Computed values

Crystal  Symmetry  System  Method  Computed smallest valence-to-conduction band gap at the same k-point [eV]
Ga4AlP3As2  R3m  (11-20)-oriented surface, 5.9 Å thick film  r2SCAN+SOC  0.797